Simulation summary

| formula | symmetry | method | result |
|---|---|---|---|
| Ta₂SrBaO₇ | Immm | r2SCAN meta-GGA | mean Bader atomic volume of barium 25.1 Å^3; mean Bader atomic volume of strontium 15.3 Å^3; mean Bader atomic volume of tantalum 9.1 Å^3; mean Bader atomic volume of oxygen 14.3 Å^3 |
| Pd₇Mo | I4/mmm | r2SCAN meta-GGA | elastic constant C11 273 GPa; elastic constant C12 164 GPa; elastic constant C13 164 GPa; elastic constant C33 262 GPa; elastic constant C44 96.4 GPa; elastic constant C66 105 GPa |
| germanium | P4₂/mnm | r2SCAN meta-GGA | ΔE_f 0.11 eV per atom |
| SnZn₂Hf₂ | Cmmm | r2SCAN meta-GGA | shortest Zn–Zn distance 2.47 Å; shortest Zn–Sn bond length 2.72 Å; shortest Hf–Zn bond length 2.84 Å |
| AlZnCe₃S₇ | P6₃ | r2SCAN meta-GGA | magnetic moment on the cerium atom 0.99 μ_B |
| GaZn₃Au₄ | I4/mmm | r2SCAN meta-GGA | gallium 4p occupation number per atom 2.9; mean energy of the filled gallium 4p states measured from the Fermi level -4.43 eV |
| Al₃Ga | I4/mmm | r2SCAN meta-GGA | gallium 4s occupation number per atom 1.1; mean energy of the filled gallium 4s states measured from the Fermi level -5.90 eV; gallium 4p occupation number per atom 2.1; mean energy of the filled gallium 4p states measured from the Fermi level -4.47 eV; aluminum 3p occupation number per atom 2.0; mean energy of the filled aluminum 3p states measured from the Fermi level -4.71 eV |
| IrNiZrMg | F4̄3m | r2SCAN meta-GGA | shortest Mg–Ir bond length 2.74 Å; shortest Zr–Ni bond length 2.74 Å |